{"compound": "Mn₃Pb", "space_group": "#225", "method": "PBEsol", "remark": "not the ground state", "calculated energy gap [eV]": 0.0}
{"compound": "Mg2ScTi3C2Sn2", "space_group": "Fmmm", "method": "HSE06", "calculated energy gap [eV]": 0.0}